Simulation summary

Am4Pd3Au (#25) | r²SCAN | states at Fermi level with spin-orbit coupling 1.22 per eV per atom
La8RhGa2 (#12) | r²SCAN | absorption of a small sphere in water (400 to 700 nm) 14 μm²/μm³ | absorption of a small sphere in water (700 to 1350 nm) 3.9 μm²/μm³
Ba4HfN4 (#2) | r²SCAN | field gradient Vzz (Hf) -17.5 ×10²¹ V/m² | field gradient's asymmetry (Hf) 0.64 | quadrupole coupling size (Hf) 1430 MHz | highest NQR line (Hf) 293 MHz
LiBiB2O5 (#15) | r²SCAN | nearest neighbours (B–O) 1.36 Å | nearest neighbours (Li–O) 2.03 Å | nearest neighbours (Bi–O) 2.21 Å
NdSbO4 (P21/c) | r²SCAN | electrons per atom (filled shells, O 2p) 5.0 | band centre from the valence band top (filled shells, O 2p) -1.84 eV
EuInCl3 (#63) | HSE | theoretical band gap 2.3 eV
Ba4Bi2O (P21/m) | r²SCAN+rVV10 shifted to the HSE06 gap | refractive index at long wavelengths 3.05 | electronic permittivity 9.32 | refractive index at 589 nm 3.98 | birefringence at long wavelengths 0.105 | birefringence at 589 nm 0.631 | onset of direct absorption at 1 per μm 1.23 eV
Sc7Cl10 (C2/m) | r²SCAN shifted to the HSE06 gap | refractive index at long wavelengths 3.03 | electronic permittivity 9.19 | refractive index at 589 nm 2.44 | birefringence at long wavelengths 0.938 | birefringence at 589 nm 0.414 | onset of direct absorption at 1 per μm 0.54 eV